Within DFT (r2SCAN), a Zn atom (bonded to 4 O; 3.38 Å from the defect) at an O vacancy (charge +2; the missing O was bonded to 2 Ga and 1 Zn; nearest metals Zn at 2.1 Å, Ga at 2.4 Å, Ga at 2.6 Å, Ga at 2.9 Å and Ga at 3.2 Å) in amorphous Ga-Zn oxide (Ga:Zn = 5:1) (remark: such values missed their lab check; a learned potential made the glass) is found to have a ⁶⁷Zn quadrupole coupling constant (C_Q) of 42.8 MHz and an electric-field-gradient (EFG) asymmetry η of 0.75. Within rev-vdW-DF2//r2SCAN+rVV10, SiMe3Cl adsorbed on fluorinated α-Al2O3(1-102), with 8.2 terminal F and 8.2 bridging F per nm² (coverage 0.82 per nm², intact) (remark: not checked against measurements; the surface is metastable, as it has a lower form; a bond of the surface opens) is found to have an adsorption energy E_ads (negative = exothermic) of -1.06 eV. An O atom (bonded to 3 In and 1 Zn; 3.52 Å from the defect) at an O vacancy (charge 0; the missing O was bonded to 3 In; nearest metals In at 1.6 Å, In at 2.0 Å, In at 2.1 Å, Zn at 3.6 Å and Zn at 3.6 Å) in amorphous indium-zinc oxide (2:1 In:Zn) was studied in DFT (r2SCAN) (remark: not checked against measurements; a learned potential made the glass; with the core hole its sign may differ), where its initial-state O 1s core-level binding energy shift relative to the O average in the defect-free film equals 0.46 eV and its initial-state contribution to the O 1s binding energy shift, referenced to the same atom with no defect present equals 0.16 eV. Within LAK on r2SCAN geometries, a Ga atom (bonded to 4 O; 3.08 Å from the defect) at an O vacancy holding two H (charge 0; as two H on metals; the missing O was bonded to 2 Ga and 2 Zn; nearest metals Zn at 1.9 Å, Ga at 2.0 Å, Ga at 2.1 Å, Zn at 2.4 Å and Zn at 3.4 Å) in amorphous 1:3:2 indium-gallium-zinc oxide (remark: such values missed their lab check; a learned potential made the glass) is found to have a NQCC C_Q for Ga-71 of 14.3 MHz. Within ωB97M-V/SMD//B3LYP-D4, the aqueous oxidation of the In-P bond of InCl2(H2O)-PH2 (a cluster model of InP) by Br2 (3 further explicit waters, etchant at 1 mol/L, multistep oxidation) (remark: this method missed its lab check; rough, as its top isn't a saddle; the metal has fewer neighbors than in many solids, so may react far more easily than its film; the metal may hold too few waters; ωB97M-V's barriers on metals are below measured ones) is found to have an overall free-energy barrier ΔG‡ (25 °C, largest climb from the reactants or any earlier minimum) of 17.8 kJ/mol and a log10 k (Eyring, per bond, k in s⁻¹, 25 °C, 1 M etchant) of 9.7. An O atom (bonded to 3 Ga; 3.63 Å from the defect) at an O vacancy (charge +2; the missing O was bonded to 3 Ga; nearest metals Ga at 2.1 Å, Ga at 2.4 Å, Ga at 3.0 Å, Ga at 3.1 Å and Ga at 3.6 Å) in amorphous indium-gallium oxide (1:5 In:Ga) was studied in HSE06 on r2SCAN geometries (remark: such values missed their lab check; a learned potential made the glass; includes a lasting rearrangement of the glass), where its electric quadrupole coupling constant C_Q of the O-17 nucleus equals 5.94 MHz. One Ne atom in vitreous Zr2Al2O7 (at one cell's lowest site, centred 2.26 Å from the nearest atom of the undisturbed glass, closest contact Ne to O 2.45 Å, at rest) was studied in r2SCAN+rVV10 (remark: a learned potential made the glass), where its Ne Bader charge equals -0.05 e, its largest shift in position of a host atom equals 0.21 Å and its glass-network distortion energy ΔE_dist equals 0.08 eV. Within optB86b-vdW on r2SCAN geometries, Fe migration by the interstitial mechanism in Ta2C (P-3m1) (remark: not checked against measurements) is found to have a migration energy in the (001) plane of 2.51 eV, an E_m (3D), upper bound of 3.60 eV and a solution energy at the highest saddle point, relative to bulk Fe of 6.58 eV.